DFT results

Compound & Symmetry & System & Theory & Result \\
\hline
LaZn$_2$PN$_4$ (100) & I-42m, #121 & terminated by 2 N over LaZn$_2$P, from the bulk band edges & HSE06 & valence band maximum below the vacuum level 6.38 eV \\
W$_2$MoCoB$_3$ (001) & Cmcm, #63 & terminated by MoB over WB & r2SCAN & E$_{vac}$ − E$_F$ 4.00 eV \\